{"formula": "InAl3As4", "sg": "P-43m", "case": "As on Al's site, in the growth that favours it most", "xc": "r2SCAN with HSE06 band edges", "E_form (EF at midgap) [eV]": 1.47}
{"formula": "K2NiF4-type Rb2CdCl4", "case": "V_Cl, site 4e at 0 0 0.16, in the growth that favours it most", "xc": "r2SCAN+rVV10 with HSE06 band edges", "E_form (EF at midgap) [eV]": -0.13}